First-principles data

With r2SCAN, we obtain for B at the coincidence interface of Ru(0001) with N-terminated TiN(111) (most stable interstitial site, one solute atom per 1.01 nm², matched at 16:13 surface cells, rotated by 13.9°, TiN strained by 0.3% and 0.3%) (remark: not checked against measurements; an idealized interface, with no sites tried inside the TiN) a solute trapping energy relative to an interstitial site in bulk Ru, negative if trapped of -0.70 eV.

Calculations on B at the (10-12)[1-210] symmetric tilt grain boundary in hcp Ru (one solute atom per 0.69 nm²) with r2SCAN (remark: this method missed its lab check) yield an energy change on moving the solute from an interstitial site in bulk Ru to the most stable segregation site of -0.96 eV.

With PBEsol, we obtain for C at the Ru(0001)/Si-terminated 3C-SiC(111) coincidence interface (one solute per 0.76 nm² of interface, lattice-matched at 4:3 surface cells with a 30° twist, mismatch strain of 1.4% and 1.4% taken up by SiC) (remark: not checked against measurements; an idealized interface, with no sites tried inside the SiC) an energy change on moving the solute from an interstitial site in bulk Ru to the most stable segregation site of -0.60 eV.

With RPBE, we obtain for N at the coincidence interface of Ru(0001) with N-terminated wurtzite AlN(000-1) (one solute per 0.76 nm² of interface, lattice-matched at 4:3 surface cells with a 30° twist, mismatch strain of 0.5% and 0.5% taken up by AlN) (remark: not checked against measurements; an idealized interface, with no sites tried inside the AlN) an energy change on moving the solute from an interstitial site in bulk Ru to the most stable segregation site of -0.62 eV.

Calculations on C at the coincidence interface of Ru(0001) with Ti(0001) (one solute atom per 1.01 nm², matched at 16:13 surface cells, rotated by 13.9°, Ti strained by 2.2% and 2.2%) with PBEsol (remark: not checked against measurements; an idealized interface, with no sites tried inside the Ti; a lower, rearranged form isn't counted) yield an energy change on moving the solute from an interstitial site in bulk Ru to the most stable segregation site of -2.10 eV.

Calculations on O at the Ru(0001)/N-terminated WC-type TaN(0001) coincidence interface (one solute per 1.01 nm² of interface, lattice-matched at 16:13 surface cells with a 13.9° twist, mismatch strain of 2.2% and 2.2% taken up by TaN) with RPBE (remark: not checked against measurements; an idealized interface, with no sites tried inside the TaN) yield an energy change on moving the solute from an interstitial site in bulk Ru to the most stable segregation site of -2.14 eV.